Computed values

At the HSE03 level, the (110) surface of Co2PtNi2 (I4/mmm) (7.3 Å film) (remark: doubtful: it includes the strain energy of another functional's geometry) shows a surface energy of 1.25 J/m2.
According to LDA, the (10-10) face of SrCu2Sn (P63/mmc) (film 7.6 angstroms in thickness) (remark: doubtful: it includes the strain energy of another functional's geometry) has a surface energy of 1.18 J/m2.
According to PET-OMat-S (machine-learned potential), Y2Ag2Sn (P4/mbm) has a lowest optical phonon at the zone centre (negative if imaginary) of 46.66 cm⁻¹.
According to PBEsol, Y3In3Se5S (Cm) has a bulk modulus of 40 GPa.
At the HSE06 level, Ca2MnI6 (P-31m) shows a largest spin moment on one atom of 4.554 μB.
At the r²SCAN+rVV10 level, the (100) face of MnPtCu2 (I4/mmm) (film 3.7 angstroms in thickness) shows a net moment of 1.23 μB/atom.
According to r²SCAN, a neutral Cd vacancy (V_Cd) (site 2 of 2) in Cd2Zn5S6Te (R3m) (42 atoms per supercell) has a mean outward shift of the defect site's first shell of neighbours of -0.200 Å and a largest shift of a host atom of 0.233 Å.
According to PBEsol, the (100) face of Fe2PtNi (I4/mmm) (film 5.5 angstroms in thickness) has a work function of 4.91 eV.
At the vdW-DF2 level, the (100) surface of VCr7 (I4/mmm) (4.0 Å film) shows a work function of 4.84 eV.
According to PBEsol, the (010) face of ordered Zr0.5Ti0.5O2 (P2/c) (film 15.4 angstroms in thickness) has a surface energy of 0.70 J/m2.
According to PBEsol, a neutral Mo-on-Nb antisite defect (Mo_Nb) (site 1 of 4) in Nb7Mo (P4/mmm) (32-site supercell, μ_Mo at the Mo-rich limit) has a defect formation energy of -0.25 eV.
At the SCAN+rVV10 level, a neutral Zn vacancy (V_Zn) (site 2 of 2) in MgCdZn6O8 (P3m1) (32 atoms per supercell) shows a net spin moment of the cell of 1.998 μB and a largest spin moment on one atom of 0.454 μB.
At the HSE06 level, Cu substituting for Ni (next to 1 Pd and 6 Te) in CoPdNi2Te6 (R3) (1 in 6) shows a density of states within about 0.4 eV of the Fermi level of 0.419 states/eV per atom.
At the PBEsol level, substitutional Ni on the Si site (Ni_Si) (4-fold site) in ScPt2Si2 (P4/nmm) (1 of 16 replaced) shows a density of states within about 0.4 eV of the Fermi level of 0.515 states/eV per atom.
At the r²SCAN+D3(BJ) level, a neutral Li interstitial in Hf2S2SeTe (P1) (24-atom cell) shows a largest shift of a host atom of 0.167 Å.
At the EAM (force field) level, Fe2Co2Al (R-3m) shows a lowest optical phonon at the zone centre (negative if imaginary) of 172.1 cm⁻¹.
According to HSE06, TaTiNbW4Cr (Cm) has a density of states within about 0.4 eV of the Fermi level of 0.686 states/eV per atom.
At the r²SCAN level, the (11-20) face of PtPdAgB (R3m) (film 6.1 angstroms in thickness) (remark: doubtful) shows a density of states within about 0.2 eV of the Fermi level of 0.247 states/eV per atom.
According to PBEsol, substitutional As on the O site (As_O) in CsK4CuO2Se (P4/mmm) (1 of 8 replaced) has a net spin moment of the cell of 1 μB and a largest spin moment on one atom of 0.186 μB.
At the LDA level, the (001) surface of FeSeS (P213) (13.8 Å film) shows an ionization energy of 5.10 eV.
At the r²SCAN level, Bi substituting for Sb in SrCu2AsSb (P4/nmm) (1 in 8) shows a substitution energy of 0.60 eV.
According to r²SCAN, Fe3Pd5 (Cmmm) has a lattice constant a of 7.604 Å, a lattice constant b of 7.789 Å and a lattice constant c of 3.803 Å.
According to r²SCAN, Sc3Ir2In3 (P-62m) has an energy of formation of -0.76 eV/atom.
At the PBEsol level, a neutral Pt vacancy (V_Pt) (site 3 of 4) in Pt4Cu2Al9 (P3m1) (45 atoms per supercell) shows a density of states within about 0.4 eV of the Fermi level of 0.222 states/eV per atom.
At the r²SCAN level, the (110) face of HfTiFeIr (F-43m) (film 8.8 angstroms in thickness) (remark: doubtful: it includes the strain energy of another functional's geometry) shows a surface energy of 2.19 J/m2.
According to HSEsol, the (11-20) face of CsY2TlSe4 (P-6m2) (film 8.3 angstroms in thickness) has a theoretical smallest direct gap of 2.830 eV.
At the r²SCAN level, a neutral H interstitial defect (H_i) in Ba2Ag2SeTeF2 (P4mm) (32 atoms per supercell) shows a largest shift of a host atom of 0.303 Å.
According to HSE06, CsHS2O7 (P-1) has a volume of 17.2 Å³/atom.
According to PBEsol, a neutral S vacancy (V_S) (site 2 of 3) in a sheet of FeNb2S6 (27 atoms per supercell) has a work function of 5.59 eV.
At the HSE06 level, a neutral Si-on-Hf antisite defect (Si_Hf) in HfSi2O6 (C2/c) (36 atoms per supercell) shows a mean outward shift of the defect site's first shell of neighbours of -0.110 Å and a largest shift of a host atom of 0.527 Å.
At the HSE06+D3(BJ) level, substitutional As on the S site (As_S) (site 5 of 8) in Sn3Pt2S8Se2 (P3m1) (1 of 24 replaced) (remark: doubtful: it includes the strain energy of another functional's geometry) shows a substitution energy of 1.01 eV.
At the PET-MAD-S 1.6 (machine-learned potential) level, W substituting for Nb in cubic perovskite BaNbO3 (Pm-3m) (1 in 7) shows a substitution energy of 2.38 eV.